Calculations on C8H14O4 (P21/c) with r2SCAN + spin-orbit coupling yield a valence spin splitting of 0.00 meV, a valence spin splitting coefficient α of 0.00 eV Å, a conduction spin splitting of 0.00 meV and a conduction spin splitting coefficient α of 0.00 eV Å.